Crystal	Space group	System	Method	Remark	Energy relative to the P-6m2 ordering [meV per atom]
orthorhombic AgCo	Fdd2	-	SCAN	doubtful: it includes the strain energy of another functional's geometry	-84.80
trigonal Mo2SSe3	P-3m1	P-3m1 order with 20% unlike pairs	GFN1-xTB (tight binding)	doubtful: it relaxed to a cell whose proportions differ from the given one's by over 8%	9.397